First-principles data

Compound	Symmetry	System	Theory	Remark	Result
etch reaction of Si(SiH3)F2-SiH3 with HF + HCl (silicon cluster model, Si-Si bond breaking, aqueous)	-	associative reaction path, 1 M etchant as a preformed complex, 3 added explicit waters	PBE0-D3(BJ)/SMD//B3LYP-D4	this method missed its lab check; the change with temperature is unreliable	log10 of the Eyring rate per bond in s⁻¹ (80 °C, 1 mol/L of preassociated etchant) -5.1
gallium nitride (GaN)	-	W at an interstitial site, spin state with total moment 0 μB for defect charge +4 and 1 μB for defect charge +3, metastable form of the defect at charge +3	HSE06 hybrid DFT	such energies were too low in their lab check	vertical emission energy if radiative (electron capture at charge +4) 0.90 eV; vertical photoionization energy (electron release from charge +3) 2.73 eV; vertical emission energy if radiative (hole capture at charge +3) 0.48 eV; vertical photoionization energy (hole release from charge +4) 2.31 eV
first-order saddle point along the gas-phase silylation pathway from WBr5 + SiH4 to W(SiH3)Br4 + HBr	-	S = 1/2 pathway	ωB97X-D3(BJ)	a structure keeps a stray imaginary mode	magnitude of the imaginary frequency 364 cm-1; total Hirshfeld charge on the first reactant's atoms -0.02 e; net spin population on the first reactant's atoms 1.03
the bcc Mo(110) / about 7 Å of melt-quenched MoO2 / hcp Ru(0001) junction	-	mean of 3 small samples, listed from the bottom up, matched at 14:15 surface cells, strained by up to 1.4%, each crystal's close-packed rows turned from the last one's by 11°	r2SCAN meta-GGA	this method missed its lab check; a learned potential made the glass; the film has reacted with the leads	rigid work of separation (at the weakest rigid cut) 2.56 J/m²; relaxed work of separation (at the weakest rigid cut) 1.02 J/m²
cobalt disilicide (CoSi2)	Fm-3m	Co vacancy	r2SCAN meta-GGA	this method missed its lab check on diffusion in compounds	migration barrier 2.61 eV; activation energy of diffusion, formation plus migration (stoichiometric crystal at 300 °C) 3.43 eV
the reaction cyclo[CH(SiCl2)CHCHCHCH]* → cyclo[CH(SiCl)CHCHCHCH]* + Cl* on Si-terminated TaSi2(10-12)	-	-	rev-vdW-DF2	this method missed its lab check	activation barrier from the adsorbed reactant 0.32 eV
gaseous HfI(NMe2)	-	name: (dimethylamido)iodohafnium	B2GP-PLYP-D3(BJ)//ωB97X-D3(BJ)	not checked against measurements	vertical ionization energy 6.61 eV; adiabatic ionization energy 6.36 eV; adiabatic electron affinity 0.75 eV
InGaZnO4 (amorphous, quench rate = 270 K/ps)	-	Zn atom (bonded to 4 O; 3.80 Å from the defect) at interstitial H (charge +1; as a hydroxyl; nearest metals Ga at 2.4 Å, In at 2.6 Å, In at 2.8 Å, Zn at 2.9 Å and Ga at 3.1 Å)	HSE06 on r2SCAN geometries	such values missed their lab check; a learned potential made the glass	quadrupole coupling C_Q of ⁶⁷Zn 25.7 MHz
a-In-Ga-O (cation ratio In:Ga = 1:1)	-	O atom (bonded to 1 In and 2 Ga; 3.76 Å from the defect) at interstitial H (charge -1; as a hydroxyl; nearest metals Ga at 2.4 Å, Ga at 2.5 Å, In at 2.7 Å, In at 2.7 Å and Ga at 2.7 Å)	r2SCAN meta-GGA	such values missed their lab check; a learned potential made the glass; metals trap two of the electrons, and in HSE06 such forms are almost never as stable as charge +1; includes a lasting rearrangement of the glass	quadrupole coupling C_Q of ¹⁷O 6.43 MHz; field-gradient asymmetry η 0.34
clean (0001) surface of ruthenium	-	(2,4-dimethylpentadienyl)(ethylcyclopentadienyl)ruthenium adsorbed on a full inhibitor layer of acetylacetone (enol) (bound by Hacac → C5H7O2* + ½ H2; 2.5 per nm²), supercell area of 1.57 nm²	r2SCAN+rVV10	not checked against measurements	molecular adsorption energy (negative if bound) -0.98 eV
stack of SiO2 on the polar faces of GaN	-	interface 1: SiO2/GaN(0001), Ga-face GaN	HSE06 hybrid DFT	one small model of the interface; this method missed its lab check	valence band offset (VBM of GaN less that of amorphous SiO2) 1.04 eV; conduction band offset (CBM of amorphous SiO2 less that of GaN) 3.22 eV
amorphous HfO2 surface at a coverage of 6.7 OH per nm²	-	C atom (bonded to H, C and N; one of 2 alike) of intact adsorbed 1,3-dimethylimidazol-2-ylidene, 0.84 nm⁻² coverage	r2SCAN+rVV10	one small patch, and a learned potential made the glass	bond length C-H 1.08 Å; bond length C-C 1.35 Å; bond length C-N 1.38 Å; height above the adsorbate-free surface's top heavy atom 0.8 Å
free-standing 2H-WSe2 monolayer with Au at the Se site	-	-	r2SCAN+rVV10	-	most stable charge with Fermi level in mid gap 0.00 e
oxygen vacancy in 1:1:4 amorphous In-Ga-Zn oxide (In:Ga:Zn cation ratio)	-	number of atoms: 156, sample index: 6, Fermi level: CBM, reference: ½O2	HISS	a learned potential made the glass; not checked against measurements	formation energy at the most stable site (charge +2) 2.90 eV; formation energy at the most stable site (charge 0) 3.11 eV
amorphous phase of In-Ga-Zn-O with 4:1:1 cation stoichiometry	-	In atom (bonded to 5 O and 1 H; to 6 O without the defect; 2.29 Å from the defect) at an O vacancy holding two H (charge +2; as one H on metal and a hydroxyl; the missing O was bonded to 2 In, 1 Ga and 1 Zn; nearest metals In at 1.6 Å, Ga at 2.4 Å, In at 2.5 Å, Zn at 2.8 Å and In at 3.7 Å)	HSE06 on r2SCAN geometries	such values missed their lab check, which had only other elements; a learned potential made the glass	quadrupole coupling C_Q of ¹¹⁵In 211 MHz
surface reaction Al(CH3)3I* + TiI3* ⟶ Al(CH3)2I* + Ti(CH3)I3* on the Al-terminated Al3Ti(110) slab	-	-	harmonic transition-state theory on r2SCAN+rVV10//rev-vdW-DF2	the same calculation in rev-vdW-DF2 missed its lab check on barriers; an adsorbate has partly split; may include the slab's own magnetism; only an estimate, as no saddle converged	log10 of the backward rate constant in s⁻¹ (300 °C, per site at unit coverages) 5.4
amorphous phase of In-Ga-Zn-O with 3:2:1 cation stoichiometry	-	O atom (bonded to 3 In and 1 Ga; 3.94 Å from the defect) at an O vacancy holding one H (charge +1; as H on metal; the missing O was bonded to 3 In and 1 Ga; nearest metals Ga at 2.1 Å, In at 2.2 Å, In at 2.3 Å, In at 2.6 Å and Zn at 3.6 Å)	LAK on r2SCAN geometries	such values missed their lab check; a learned potential made the glass	quadrupole coupling C_Q of ¹⁷O 2.09 MHz
Si3N4 on the polar faces of GaN	-	N atom (bonded to 3 Ga at 1.84 to 1.85 Å; 0.9 Å into the GaN from the interface at the N face (000-1) of GaN) in a stack	HSE06 ΔSCF	atoms' shifts narrowly missed their lab check; one small model of the interface	core-level N 1s binding-energy shift (relative to the mean line inside the GaN) -1.14 eV
homogeneous gas reaction in which Pt(PF3)3 oxidatively adds H2O to afford PtH(OH)(PF3)3	-	-	r2SCAN-D4//ωB97X-D3(BJ)	the same calculation in ωB97M-V missed its lab check on transition metals' reaction enthalpies; a species has a lower, rearranged form	reaction enthalpy at 298 K 77.1 kJ/mol
hydrogen-terminated germanium (111) surface with one H on each topmost atom	-	recoil ejection of GeH from the surface, GeH group with 3 Ge–Ge bonds to the solid and its Ge at 1.55 Å below the outermost atom, launched as a whole along the outward normal, 1.25 nm² surface cell, T = 0 K	r2SCAN meta-GGA	Bader's method divides the host's own bonds unreliably	Bader charge of the kicked Ge (before the kick) 0.28 e; mean Bader charge of the Ge bonded to it (before the kick) 0.00 e
Si2N2O	Cmc21	vacancy of Si, net spin 0 μB at charge -2 and 1 μB at charge -3, in a metastable form at charge -3	r2SCAN meta-GGA	-	mass-weighted displacement ΔQ between the charge states (-2/-3) 4.15 amu^½ Å; largest displacement of an atom between the charge states (-2/-3) 0.80 Å
aqueous conversion of [Fe(C3H2O4)(H2O)4]⁺ (octahedral, sextet, ligand bound by 2 carboxyl O) to [Fe(C3H3O4)(OH)(H2O)4]⁺ (octahedral, sextet, ligand bound by 1 carboxyl O, protonated at carboxyl O)	-	balanced by liquid water; ligand, in any protonation state: malonate	PBE0-D3(BJ)/SMD//B3LYP-D4 with no outer waters	not checked against measurements	standard Gibbs energy change at 25 °C 19.7 kJ/mol
fluorinated (-111)-oriented slab of monoclinic ZrO2 with 18.0 × 10¹⁴ fluorine atoms per cm²	-	ligand transfer F* + SiHCl(CH3)2 → Cl* + SiHF(CH3)2, which hands Cl to a top Zr atom (originally bonded to 5 F and 3 O), cell area 1.33 nm²	HSE06-D3(BJ)//r2SCAN+rVV10	not checked against measurements; the ligand ends on another atom; the starting site has a lower form; the surface is metastable, as it has a lower form	reaction energy (from the separated reactants to the separated products) -0.09 eV
a-In-Ga-O (cation ratio In:Ga = 2:1)	-	H atom (neighbours In at 1.88 Å (which has 5 O), In at 1.93 Å (5 O); nearest O at 2.80 and 2.83 Å) at an O vacancy holding one H (charge 0; as H on metal; the missing O was bonded to 2 In and 1 Ga; nearest metals In at 1.9 Å, In at 2.0 Å, Ga at 2.7 Å, In at 3.4 Å and In at 3.6 Å)	HSE06 on r2SCAN geometries	a learned potential made the glass; it may ionize in a larger cell; this form is never the stable one in HSE06	net s spin on the atom (in its PAW sphere) 0.005 electrons